{"formula": "CsCl-type InTe", "xc": "r²SCAN", "mean Fermi velocity [10⁵ m/s]": 7.747}
{"formula": "tetragonal AlCuNiRh", "sg": "P4mm", "xc": "LAK", "remark": "doubtful", "mean Fermi velocity [10⁵ m/s]": 3.253}